DFT results

HSE06 gives a (311) film of PtAl2 (about 7 Å thick) a work function of 4.5 eV.
MS-PBEl gives a (110)-oriented MgCa₂Ba surface [P4/mmm] (8.3 Å film) a work function of 2.4 eV.
r2SCAN+rVV10+SOC gives the (110) surface of Hf2ZrIrN [Cmcm] (9.3 Å film) a work function of 3.6 eV.
PBEsol gives the (11-20) surface of TiTa2NbMo4 [R-3m] (4.5 Å film) a work function of 4.6 eV.
r2SCAN gives a (10-11)-oriented Zr₂Sc₃N₄ surface [R-3m] (8.3 Å film) a work function of 3.7 eV.
r2SCAN gives As substituting for S in a sheet of NbS2 (1 in 24) a work function of 5.6 eV.
r2SCAN gives the (110) surface of MgRuRhSi [F-43m] (12.6 Å film) a work function of 4.3 eV.
HSE06 gives a (010)-oriented InPt₅ surface [C2/m] (8.5 Å film) a work function of 5.3 eV.